DFT results

Task: estimate the PBEsol on r²SCAN geometries result for H on O's site (1.7 Å into the monoclinic HfO2(010) from the electrode's outer plane; nearest its centre are H at 0.0 Å, Pt at 1.6 Å and Hf at 2.3 Å) in a stack of monoclinic HfO2(010) between Pt(111) electrodes (remark: atoms' shifts narrowly missed their lab check; one small model of the interface).
Answer: change in initial-state Pt 4f binding energy caused by the defect at one atom 1.6 Å from its centre 0.10 eV, change in initial-state Hf 4f binding energy caused by the defect at one atom 2.3 Å from its centre 0.28 eV, defect-induced O 1s core-level binding energy shift (initial-state approximation, single atom at 2.7 Å from the defect centre, lower-valued of 2 groups there) 0.16 eV, defect-induced ΔEB(O 1s) (initial state, one atom 2.7 Å from the defect center, higher of 2 distinct values there) 0.36 eV, change in initial-state Pt 4f binding energy caused by the defect at one atom 2.9 Å from its centre 0.10 eV and change in initial-state Pt 4f binding energy caused by the defect at one atom 3.0 Å from its centre 0.03 eV